Calculated properties

* trigonal MgCd2Zn3O6 in P3m1: LAK calculated largest gap near EF 0.849 eV, calculated HOMO-LUMO gap 0.849 eV
* Bi3SbSe2Te4, freestanding sheet: GGA-PBEsol lattice parameter along the a axis 4.233 Å, unit-cell parameter b 7.347 Å, mean nearest-neighbour distance 2.974 Å, out-of-plane distance between the outermost atoms 7.417 Å, mean Se–neighbor distance (3 nearest neighbors) 2.949 Å
* rock-salt InN in Fm-3m: PW91 (remark: doubtful) DOS within ~0.4 eV of EF 0.038 states/eV per atom
* diamond (C), (1 1 0) facet, 6.3 Å film, hydrogen-capped: HSE06@PBE electron affinity (EA) 0.9 eV
* VSnSe4 in C2/m, sheet, 2 layers: GGA-PBEsol (remark: doubtful) spin polarization around the Fermi energy 37.55 %
* orthorhombic CoNiB2 in Amm2, (0 1 0) facet, 4.3 Å film: GGA-PBEsol DOS within ~0.2 eV of EF 0.636 states/eV per atom
* monoclinic HfSSe in C2/m, freestanding sheet, 3 layers: PBE+D3(BJ) hole effective mass (harmonic mean over directions) 0.211 m₀
* B2 IrAl in Pm-3m, neutral Al vacancy, 32-atom cell, Al-rich: optB88-vdW (remark: doubtful: it includes the strain energy of another functional's geometry) defect formation enthalpy ΔHf 1.6 eV
* orthorhombic TaMo in Cmmm, (1 0 0) facet, 6.4 Å film: GGA-PBEsol surface formation energy 3.7 J/m2
* Al3PAs2 in P3m1, (11-20) surface, 4.0 Å film: HSEsol calculated band gap 2.8 eV
* orthorhombic BaGe5 in Imma, As_Ge center (site 1 of 3), 5% As: GGA-PBEsol lattice parameter along the a axis 4.904 Å, unit-cell parameter b 8.246 Å, cell parameter along the c axis 13.55 Å, mean dopant-site bond length (CN = 4) 2.653 Å, lattice volume change on a per-atom basis 0.461 %
* orthorhombic Ga3Al2AsSb4 in Imm2, (1 0 0) facet, 8.6 Å film: r2SCAN meta-GGA electron affinity (EA) 4.2 eV
* orthorhombic PtNiGeSi in Pmn2_1, Ga_Pt center, 1 in 8: r2SCAN meta-GGA DOS within ~0.4 eV of EF 0.299 states/eV per atom
* monoclinic ordered GaP0.2As0.8 in Cm, V_As⁰ center (site 4 of 4), 30-atom cell: HSE06 hybrid DFT (remark: doubtful: the step to a band edge, which was taken from another method's bands, may not hold here) calculated largest gap near EF 0.362 eV, calculated HOMO-LUMO gap 0.000 eV [expt.: GaP0.2As0.8 (alloy, F-43m): band gap = 1.67 eV (polycrystal, 1e+17 carriers per cm³, 300 K, direct, electroreflectance)]
* trigonal Nb2C in P-3m1, (10-10) facet, 21.7 Å film: revPBE DOS within ~0.2 eV of EF 0.559 states/eV per atom
* delafossite LaCuO2 in R-3m, (11-20) surface, 3.9 Å film: GGA-PBE IP 4.1 eV
* NiTiTa2O8 in Imm2, W substituting for Ta (site 2 of 2), 1 in 6: vdW-DF-C09 total magnetic moment per cell 5 μB, largest atomic spin magnetic moment 1.394 μB
* ScTlSe2 in R-3m, (11-20) surface, 7.8 Å film: DFT-LDA IP 5.0 eV
* moganite (SiO2), N_O center (site 2 of 3), 4.17% N: GGA-PBEsol lattice parameter along the a axis 13.90 Å, unit-cell parameter b 4.941 Å, cell parameter along the c axis 8.796 Å, mean dopant-site bond length (CN = 2) 1.708 Å, lattice volume change on a per-atom basis 0.406 %
* ZrF2, freestanding sheet: GGA-PBEsol lattice parameter along the a axis 3.051 Å, mean nearest-neighbour distance 2.236 Å, out-of-plane distance between the outermost atoms 2.753 Å, mean F–neighbor distance (3 nearest neighbors) 2.236 Å
* TaVO5 in P21/m: GGA-PBEsol formation energy from the elements -2.5 eV per atom
* hexagonal Li3Mg3Hg2 in P-6m2, Cu_Hg center (site 2 of 2), 1 in 6: RPBE+D3 (remark: doubtful) DOS within ~0.4 eV of EF 0.341 states/eV per atom
* rock-salt ZrN in Fm-3m, (001) surface, 6.8 Å film: PW91 DOS within ~0.2 eV of EF 0.329 states/eV per atom
* B3 AlP: RPBE+D3 volume 21 Å3/atom
* Mo in Im-3m, Ni substituting for Mo, 1 in 32: GGA-PBEsol DOS within ~0.4 eV of EF 0.728 states/eV per atom
* trigonal ZnSiN2 in P3m1: PW91 hole effective mass (harmonic mean over directions) 0.650 m₀
* trigonal InAl2As3 in P3m1, (11-20) facet, 4.1 Å film: GGA-PBEsol IP 5.5 eV
* BaTiO3 in P4mm, under -2.4% of biaxial strain in the (001) plane: GGA-PBE (remark: doubtful) cell parameter along the c axis 4.489 Å [expt.: unstrained BaTiO3 (tetragonal perovskite, P4mm): a = 3.98, c = 4.01 Å (298 K)]
* zircon (ZrSiO4), (1 1 0) facet, 7.0 Å film: GGA-PBEsol calculated direct gap Eg,dir 4.316 eV
* monoclinic ZrSnS2Se2 in Pm, O_i⁰ center, 24-atom cell: PBE+D3(BJ) greatest distance moved by any host atom 1.324 Å
* monoclinic SnPtS4 in P2/m, freestanding sheet, 3 layers: PBE+D3(BJ) cleavage energy Ecl 0.4 J/m2
* MgZnSe2 in R3m, neutral Se vacancy (next to 3 Mg and 1 Zn), 28-atom cell: HSE06+D3(BJ) calculated largest gap near EF 2.593 eV, calculated HOMO-LUMO gap 2.593 eV